hexagonal YNiSi (space group P-6m2, #187) / PBEsol / formation enthalpy -0.83 eV/atom
Al2Se3 (space group R-3c) / LDA (remark: doubtful: it includes the strain energy of another functional's geometry) / formation enthalpy -0.83 eV/atom; vs expt.: Al2Se3 (phase not stated): formation enthalpy -540 kJ/mol, or -1.12 eV/atom (298 K)
VAg (space group Pmma) / vdW-DF / formation enthalpy 0.43 eV/atom
rhombohedral Sn2ScSbS5 (space group R3m, #160) / SOGGA (remark: doubtful: it includes the strain energy of another functional's geometry) / formation enthalpy -0.72 eV/atom
tetragonal ZnHgS2 (space group I-42d, #122) / optB88-vdW / formation enthalpy -0.60 eV/atom
TaPt2 (space group Immm) / TM / formation enthalpy -0.73 eV/atom
tetragonal Hf2Ag (space group I4/mmm, #139) / PBEsol / formation enthalpy -0.13 eV/atom
GaAsSiS (space group P3m1) / r2SCAN+D3(BJ) / formation enthalpy -0.44 eV/atom
tetragonal CdSc2O4 (space group P-42m, #111) / LDA / formation enthalpy -2.82 eV/atom
orthorhombic MgZn3STe3 (space group Amm2, #38) / PET-OMat-S (machine-learned potential) / formation enthalpy -0.57 eV/atom
NiAg8 (space group I4/mmm) / WC / formation enthalpy 0.09 eV/atom
ScNaSe2 (space group R3m) / r2SCAN / formation enthalpy -1.75 eV/atom
trigonal ZrPt2Se6 (space group P-3m1, #164) / r2SCAN-L (remark: doubtful: it includes the strain energy of another functional's geometry) / formation enthalpy -0.76 eV/atom
Ti2GaO (space group R3m) / TM (remark: doubtful: the cell isn't fully relaxed) / formation enthalpy -1.57 eV/atom
ScSeO3Cl (space group P21/m) / r2SCAN / formation enthalpy -2.07 eV/atom
Pb4CdS3Se2 (space group I4mm) / optB88-vdW / formation enthalpy -0.68 eV/atom